First-principles data

DFT (r2SCAN) gives La3N4H3 (space group P2) a formation energy of -1.07 eV/atom. DFT (r2SCAN) gives Ti8C7 (space group Fm-3m) a formation energy of -0.96 eV/atom. DFT (r2SCAN) predicts that Ti12Mo4N15 (space group I4/mmm) has a formation energy of -1.58 eV/atom. r2SCAN+rVV10 predicts that HfNb3Se2 (space group P4mm) has a formation energy of -0.76 eV/atom.